DFT results

SrBi2S6 (P-31m) by r²SCAN → enthalpy of formation -0.39 eV per atom
Nb3VO10 (Pm) by r2SCAN+D3(BJ) (remark: doubtful: the cell and its end members may not have kept one structure) → V2O5–Nb2O5 mixing energy (Pmmn endmembers as reference) 14.34 meV/atom
Pd2PtGe2 (Cmc21), (010) surface, 13.6 Å film by r²SCAN → specific surface energy 1.00 J m-2
Cu2AgInP2O8 (C2/m) by MACE-MPA-0 (machine-learned potential) → highest Γ-point phonon frequency of the simulation cell 1072 1/cm
Co6HfZr2Si6 (I4/mmm), Bi substituting for Si (site 1 of 3), 16.7% Bi by PBEsol → near-Fermi-level density of states (DOS, window half-width ≈ 0.4 eV) 0.679 states/eV per atom
Y5BSe4 (I4/m), Sc on the Y site (Sc_Y) (next to 2 B and 4 Se), 1 of 15 replaced by r²SCAN → near-Fermi-level density of states (DOS, window half-width ≈ 0.4 eV) 0.330 states/eV per atom
Ba2PtGa (R3m) by HISS → near-Fermi-level density of states (DOS, window half-width ≈ 0.4 eV) 0.756 states/eV per atom
Ta2Si3C5 (Cm) by TASK → calculated E_gap 0.00 eV
Zr3NbS8 (R-3m), isolated sheet, 1 monolayer by r2SCAN+rVV10 → cleavage energy E_cl 0.28 J m-2
V2CS (R-3m) by PBEsol+DMFT → largest lasting magnetic moment of any d shell in the paramagnetic regime 0.164 Bohr magnetons, largest instantaneous d-shell magnetic moment 1.790 Bohr magnetons, quasiparticle mass renormalisation 1.242
Si4C (R-3m), (11-20) facet, t_film = 3.5 Å by vdW-DF3-opt2 (remark: doubtful: it includes the strain energy of another functional's geometry) → specific surface energy 0.95 J m-2
MgC2, (110) film, about 14 Å thick, with Si for the outermost C by HSEsol → calculated E_g^dir 2.897 eV